Calculations on Nb4C4N (space group Cm) with r2SCAN meta-GGA (remark: doubtful: it includes the strain energy of another functional's geometry) yield a ΔH_mix relative to Nb₄N₅ (I4/m) and Nb₄C₅ (I4/m) of -16.27 meV per atom.
With PET-OMat-S (machine-learned potential), we obtain for Nb4C3N2 (space group C2/m) (remark: doubtful: the cell and its end members may not have kept one structure) a ΔH_mix relative to Nb₄N₅ (I4/m) and Nb₄C₅ (I4/m) of -2.412 meV per atom.